Calculated properties

We ran DFT-r2SCAN on Sc2Ir3Ga (P6_3/mmc) and found that its ⟨q_Bader⟩(Sc) is 1.63 e, its ⟨q_Bader⟩(Ir) is -1.24 e and its ⟨q_Bader⟩(Ga) is 0.48 e.